Computed values

Compound, System, Theory, Remark, Lower limit of the log10 uptake rate ratio (Cl-terminated SiGe to SiO2) at 400 °C, Lower limit of the log10 uptake rate ratio (Cl-terminated SiGe to SiO2) at 500 °C, Lower limit of the log10 uptake rate ratio (Cl-terminated SiGe to SiO2) at 600 °C, Upper bound of the log10 uptake rate on chlorine-terminated SiGe relative to SiO2 at 400 °C, Upper bound of the log10 uptake rate on chlorine-terminated SiGe relative to SiO2 at 500 °C, Upper bound of the log10 uptake rate on chlorine-terminated SiGe relative to SiO2 at 600 °C
"Si0.5Ge0.5(100)-(2×1), with one Cl on each dimer atom versus amorphous SiO2 with 4.1 OH per nm²", "initial uptake of Si2H6 with no inhibitor, 10 Pa precursor partial pressure", transition-state theory on ωB97M-V//r²SCAN+rVV10 (no better than guessing on published processes), "r2SCAN+rVV10 missed its lab check on sticking probabilities; first steps on ideal surfaces, not a film's selectivity; one patch of a glass that a learned potential made; the limits are for a further step that takes 1 s or no time; the slab has a lower form; this approach missed its lab check on selectivity; uptake on Cl-terminated SiGe may be too low", -4.3, -5.3, -6.1, 0.2, 0.3, 0.4